Computed values

pristine Ru(10-10), reaction MoCl5 → MoCl4* + Cl* at a full inhibitor layer of aniline (bound by aniline → C6H6N* + ½ H2; 3.3 per nm²), less one molecule per cell,, 10 Pa gas pressure, 0.92 nm² cell by transition-state theory on r²SCAN+rVV10 (remark: not checked against measurements; r2SCAN+rVV10's magnetism here may be an artefact; the inhibitors move aside, over an unknown barrier; with estimated vibrations) → log10 of the forward rate per site in s⁻¹, ignoring the reverse reaction (400 °C) 4.1